- Sn-Ge-Zn-O glass (cation ratio Sn:Ge:Zn = 50:30:20): r2SCAN+rVV10 (remark: a learned potential made the glass; this method failed its lab check; its conductivities tend to be low) kAF (T = 300 K) 0.753 W/(m K), thermal diffusivity (300 K) 0.306 mm²/s